- Cd2SnSiO6 (space group R3), -3.6% biaxial strain in the (10-10) plane, other dimensions held: PET-OMat-S (machine-learned potential) ΔE vs. the undeformed cell 33.84 meV/atom, half-trace of the in-plane stress tensor (compression negative) -13.47 GPa
- wurtzite MgO (space group P63mc), -1.5% biaxial strain in the (11-20) plane: vdW-DF ΔE vs. the undeformed cell 2.689 meV/atom, half-trace of the in-plane stress tensor (compression negative) -2.201 GPa
- SnSiGe2 (space group P-4m2), -3% uniaxial strain along [100], other dimensions held: GFN1-xTB (tight binding) ΔE vs. the undeformed cell 8.252 meV/atom, axial stress under uniaxial loading (tensile positive) -3.548 GPa
- CaMg2Sb2 (space group P-3m1), -0.75% biaxial strain in the (0001) plane: MS2 ΔE vs. the undeformed cell 0.933 meV/atom, half-trace of the in-plane stress tensor (compression negative) -0.753 GPa